Calculated properties

Cd6SSe5 (space group R3), Sb substituting for Cd (site 1 of 4), 1 in 12
functional: AM05
remark: doubtful
net spin moment of the cell: 0.482 μB
largest spin moment on one atom: 0.122 μB

Sc2InAlO6 (space group R3, No. 146), Ti(Sc) defect (site 2 of 2), 1 out of 8
functional: GGA-PBEsol
net spin moment of the cell: 0.926 μB
largest spin moment on one atom: 0.618 μB

CoAl2O4 (space group Fd-3m), Zn substituting for Co, 1 in 4
functional: LDA+U
net spin moment of the cell: 2.998 μB
largest spin moment on one atom: 2.650 μB

HfZr3O8 (space group Pmm2, No. 25), Bi(Zr) defect (site 2 of 2), 1 out of 6
functional: GGA-PBEsol
net spin moment of the cell: 0.971 μB
largest spin moment on one atom: 0.173 μB

WMoO6 (space group P4cc, No. 103), V(W)^{×} defect, periodic cell with 32 atoms
functional: GGA-PBE
net spin moment of the cell: 6 μB
largest spin moment on one atom: 1.331 μB

InGaP2 (space group P3m1, No. 156), V(P)^{×} defect (site 1 of 6), periodic cell with 36 atoms
functional: r2SCAN+D3(BJ)
remark: doubtful
net spin moment of the cell: 0.391 μB
largest spin moment on one atom: 0.046 μB

NiAs-type magnesium telluride (space group P63/mmc, No. 194), Bi(Te) defect, 1 out of 24
functional: rSCAN
net spin moment of the cell: 1 μB
largest spin moment on one atom: 0.221 μB

Ti2N2ClBr (space group R3m, No. 160), S(Cl) defect, 1 out of 4
functional: LDA
remark: doubtful
net spin moment of the cell: 0.103 μB
largest spin moment on one atom: 0.036 μB

SnSSe (space group P-3m1, No. 164), P(Se) defect, -0.8% biaxial strain in the (0001) plane (indexed on the ordered cell), 1 in 8
functional: r2SCAN+D3(BJ)-ATM
remark: doubtful: the moment doesn't fit the electron count, so bands are partly filled on this k-mesh
net spin moment of the cell: 0.778 μB
largest spin moment on one atom: 0.247 μB

Bi2FeAlO6 (space group R3), neutral Al-on-Bi antisite (site 2 of 2), 40-atom cell
functional: GGA-PBEsol
remark: not the ground state
net spin moment of the cell: 20 μB
largest spin moment on one atom: 3.943 μB

SiGe (space group P3m1, No. 156), V(Ge)^{×} defect (next to 1 Ge and 3 Si), periodic cell with 32 atoms
functional: GGA-PBE
remark: doubtful
net spin moment of the cell: 0.333 μB
largest spin moment on one atom: 0.027 μB

InGaAl2Se6 (space group P1), Ti substituting for Al (site 1 of 2), 16.7% Ti
functional: PBE0
net spin moment of the cell: 1 μB
largest spin moment on one atom: 0.874 μB

Cu2AlGaS4 (space group I-4), neutral Cu vacancy (site 2 of 2), 32-atom cell
functional: r²SCAN
remark: doubtful: the moment doesn't fit the electron count, so bands are partly filled on this k-mesh
net spin moment of the cell: 0.805 μB
largest spin moment on one atom: 0.086 μB

K4Cl3Br (space group R-3m), S substituting for Br, 1 in 4
functional: r2SCAN+D3(BJ)-ATM
net spin moment of the cell: 1 μB
largest spin moment on one atom: 0.784 μB

CrF3 (chromium(III) fluoride) (space group R-3c, No. 167), O(F) defect, 1 out of 24
functional: mBJ
remark: doubtful
net spin moment of the cell: 23 μB
largest spin moment on one atom: 2.768 μB

InGa5Al2Se8 (space group P3m1, No. 156), Cl(Se) defect (site 2 of 8), doped with 4.17% chlorine
functional: PBE+D3
remark: doubtful
net spin moment of the cell: 0.408 μB
largest spin moment on one atom: 0.060 μB